First-principles data

* KLiWS4 (space group P21/m): DFT-HSE06 computed E$_{g}$^dir 2.51 eV, computed E$_{gap}$ with SO coupling 2.42 eV, computed minimum vertical band gap in the presence of SOC 2.51 eV
* triclinic FeO(O$_{2}$)(SO$_{4}$) (space group No. 2): r2SCAN+rVV10 average volume per atom 13.1 A^3/atom
* tetragonal Cs$_{2}$PdCl$_{2}$F$_{4}$ (space group No. 139): DFT-r2SCAN closest Pd–F contact distance 1.93 Å, closest Pd–Cl contact distance 2.31 Å, closest Cs–F contact distance 3.28 Å
* monoclinic Yb$_{2}$WO$_{6}$ (space group No. 13): DFT-r2SCAN μ$_{0M}$ 0.22 T
* monoclinic SrB$_{2}$S$_{4}$ (space group No. 14): DFT-r2SCAN C44 29.7 GPa, C55 27.0 GPa, C66 28.4 GPa, C15 -4.9 GPa, C25 -2.5 GPa, C35 -21.2 GPa
* Y2Rh3PtIn2 (space group P3m1): DFT-r2SCAN Fermi-level density of states 0.52 per eV per atom
* V6MnAl (space group Amm2): DFT-r2SCAN V 3d contribution to N(E$_{F}$) in states per eV per V atom 0.95, Mn 3d contribution to N(E$_{F}$) in states per eV per Mn atom 0.71, Al 3p contribution to N(E$_{F}$) in states per eV per Al atom 0.33
* triclinic NbSbF$_{10}$ (space group No. 2): r2SCAN+rVV10 shifted to the HSE06 gap refractive index n (λ → ∞) 1.51, optical dielectric constant 2.30, optical constant n at 589 nm 1.53, optical anisotropy Δn in the long-wavelength limit 0.048, double refraction for 589 nm light 0.051, Abbe number 64